Computed values

When the matlockite-type LaOBr(001)/Ti(0001) interface is calculated with r2SCAN+rVV10, the equilibrium interface separation deq is 2.19 Å.
When InP/In0.625Ga0.375P on In0.625Ga0.375P(001) is calculated with HSE06 + SOC, the conduction band offset of In₀.₆₂₅Ga₀.₃₇₅P with respect to InP is 0.173 eV, the valence band offset of InP with respect to In₀.₆₂₅Ga₀.₃₇₅P is 0.124 eV, the theoretical band gap of InP is 1.42 eV and the theoretical band gap of In₀.₆₂₅Ga₀.₃₇₅P is 1.71 eV.
When F4̄3m CdSe(110) with a P4₂/mnm CoGa₃(100) overlayer, fit 2 is calculated with r2SCAN+rVV10 with HSE06 band edges (remark: this method failed a lab check: a barrier's change between two metals on one substrate), the ΦBn is 0.0490 eV and the ΦBp is 1.34 eV.
When Pm3̄m ScPt(111) on top of P6₃/mmc MoS₂(0001) is calculated with r2SCAN+rVV10, the smallest cross-interface atomic separation is 2.53 Å and the interface dipole is -1.94 eV.
We ran a dielectric-dependent hybrid + SOC on the PbSnO₃/BaₓPb₁₋ₓZrO₃ (x = 0.5) heterojunction, (001) orientation, at the in-plane lattice constant of Ba₀.₅Pb₀.₅ZrO₃ (remark: this method failed a lab check: barrier for electrons) and found that its conduction band offset of Ba₀.₅Pb₀.₅ZrO₃ with respect to PbSnO₃ is 1.51 eV.
When Cmcm ScGe2(010) on Fd-3m Ge(110) is calculated with r2SCAN+rVV10 with HSE06 band edges (remark: this method failed a lab check: a barrier's change between two metals on one substrate), the ΦBn is 0.640 eV and the ΦBp is 0.0305 eV.
We ran r2SCAN+rVV10 with HSE06 band edges on the rutile-type MgF₂(110)/Cu(001) interface and found that its ΦBn is 2.79 eV.
We ran r2SCAN+rVV10 on P3̄m1 MgI₂(0001) on top of F4̄3m GaAs(110), fit 3 and found that its work of separation W_sep is 0.168 J/m2, its smallest cross-interface atomic separation is 3.82 Å and its interface dipole is -0.124 eV.
When the AlₓGa₁₋ₓN (x = 0.1875)/In₀.₁₂₅Al₀.₈₁₂₅Ga₀.₀₆₂₅N heterojunction, (101̄0) orientation, at the in-plane lattice constant of GaN is calculated with HSE06 + SOC (remark: this method failed a lab check: barrier for holes), the valence band offset of Al₀.₁₈₇₅Ga₀.₈₁₂₅N with respect to In₀.₁₂₅Al₀.₈₁₂₅Ga₀.₀₆₂₅N is 0.302 eV.
We ran r2SCAN+rVV10 with HSE06 band edges on Fm-3m Cu(110) on P-62m NaO(10-10) (remark: this method failed a lab check: a barrier's change between two metals on one substrate) and found that its ΦBn is 1.72 eV and its ΦBp is 2.26 eV.
When SrGeSe₂ (space group Pnma) is calculated with HSE06 hybrid DFT, the theoretical direct band gap is 1.26 eV and the theoretical band gap with SOC is 1.25 eV.
We ran a learned potential, on a structure that it relaxed and DFT didn't on NaPd4Zn8 (space group I4/mmm) (partner: Mg(0001), face: (1 1 0)) and found that its MLIP work of adhesion Wad with Mg(0001) (MLIP-relaxed structure, no DFT relaxation) is 1.76 J/m2.
We ran r2SCAN+rVV10 with HSE06 band edges on R3̄m AgInO₂(011̄2) with a Fm3̄m Rh(111) overlayer (remark: this method failed a lab check: a barrier's change between two metals on one substrate) and found that its ΦBn is 0.137 eV and its ΦBp is 1.48 eV.
When Pnma Ca2Ge(100) on Fm-3m KBr(100) is calculated with r2SCAN+rVV10, the work of separation W_sep is 0.635 J/m2, the smallest cross-interface atomic separation is 2.83 Å and the interface dipole is 0.314 eV.
When P2₁2₁2₁ As₂O₅(110) with an Im3̄m W(110) overlayer is calculated with r2SCAN+rVV10 with HSE06 band edges (remark: this method failed a lab check: a barrier's change between two metals on one substrate), the ΦBn is 0.179 eV and the ΦBp is 3.61 eV.
We ran r2SCAN+rVV10 on Immm Nb₃B₄(001) on top of I4/mcm Ba₃SiO₅(001) (remark: this method failed a lab check: work of separation) and found that its work of separation W_sep is 1.39 J/m2.